{"compound": "an SnS-type monolayer of GeTe", "system": "uniform polarization reversal at fixed lattice", "method": "GGA-PBEsol", "remark": "not checked against measurements", "barrier to polarisation reversal [meV per 4-atom cell]": 6.54}